DFT results

At the PBEsol level, the (110) surface of wolframite-type FeMoO4 (P2/c) (7.1 Å film) shows a work function φ of 5.44 eV. According to r2SCAN+SOC, YSc$_2$Al$_6$ (P6/mmm, #191) (remark: doubtful: it includes the strain energy of another functional's geometry) has a formation energy of -0.51 eV atom⁻¹.